Within r²SCAN+rVV10, the reaction O-H* + WCl5 → O-WCl4* + HCl at a full inhibitor layer of bis(dimethylamino)dimethylsilane (bound by SiMe2(NMe2)2 + H* → SiC4H12N* + C2H7N; 2.1 per nm²), less one molecule per cell, on amorphous SiO2 with 4.1 OH per nm² (1.45 nm² cell) (remark: not checked against measurements; one patch of a glass that a learned potential made; the reference layer relaxed to a lower form; the slab has a lower form) is found to have an ETS relative to the separated reactants of 0.10 eV, an activation barrier from the adsorbed state of 1.04 eV, a ΔETS, inhibited minus uninhibited surface, each at its best site of 0.64 eV, a final-state energy with products adsorbed, relative to reactants at infinite separation of -0.38 eV and a reaction energy from the separated reactants to the separated products of -0.21 eV.